DFT results

intermetallic BaPt3 (space group No. 166) was studied in GGA-PBEsol, where its resistivity times mean free path, ρλ (in the basal plane) equals 8.653 10⁻¹⁶ Ω m², its resistivity times mean free path, ρλ (along c) equals 150.5 10⁻¹⁶ Ω m² and its Poisson's ratio (Hill average) equals 0.322. Within BEEF-vdW, ZrPt2Ag (space group I4/mmm) is found to have a resistivity times mean free path, ρλ (in the basal plane) of 17.81 10⁻¹⁶ Ω m² and a resistivity times mean free path, ρλ (along c) of 11.25 10⁻¹⁶ Ω m². Within GGA-PBEsol, intermetallic TiZr2 (space group No. 139) (remark: doubtful: it relaxed to a cell whose proportions differ from the given one's by over 8%) is found to have a resistivity times mean free path, ρλ (in the basal plane) of 6.185 10⁻¹⁶ Ω m² and a resistivity times mean free path, ρλ (along c) of 9.621 10⁻¹⁶ Ω m². Within GGA-PBEsol, CaRhP (calcium rhodium phosphide) (space group No. 194) is found to have a resistivity times mean free path, ρλ (in the basal plane) of 7.862 10⁻¹⁶ Ω m², a resistivity times mean free path, ρλ (along c) of 30.89 10⁻¹⁶ Ω m², a Poisson's ratio (Hill average) of 0.350, a longitudinal speed of sound in a polycrystal of 5.304 km/s, a transverse speed of sound in a polycrystal of 2.549 km/s and an elastic Debye temperature of 319.4 K. Within GGA-PBEsol, intermetallic Mg4TiAg (space group No. 123) is found to have a resistivity times mean free path, ρλ (in the basal plane) of 11.19 10⁻¹⁶ Ω m², a resistivity times mean free path, ρλ (along c) of 36.90 10⁻¹⁶ Ω m², a Poisson's ratio (Hill average) of 0.255, a longitudinal speed of sound in a polycrystal of 5.240 km/s, a transverse speed of sound in a polycrystal of 3.006 km/s and an elastic Debye temperature of 369.9 K. intermetallic Ti2TaMo2 (space group No. 166) was studied in GGA-PBEsol, where its resistivity times mean free path, ρλ (in the basal plane) equals 9.753 10⁻¹⁶ Ω m², its resistivity times mean free path, ρλ (along c) equals 7.527 10⁻¹⁶ Ω m², its Poisson's ratio (Hill average) equals 0.345, its longitudinal speed of sound in a polycrystal equals 5.328 km/s, its transverse speed of sound in a polycrystal equals 2.590 km/s and its elastic Debye temperature equals 344.1 K. Within r²SCAN, TaNiCu2 (space group P4/mmm) (on the lattice of TaNiAl2) is found to have a resistivity times mean free path, ρλ (in the basal plane) of 7.855 10⁻¹⁶ Ω m² and a resistivity times mean free path, ρλ (along c) of 11.94 10⁻¹⁶ Ω m². Sc2SbS (space group No. 187) was studied in r²SCAN, where its resistivity times mean free path, ρλ (in the basal plane) equals 19.38 10⁻¹⁶ Ω m² and its resistivity times mean free path, ρλ (along c) equals 25.11 10⁻¹⁶ Ω m².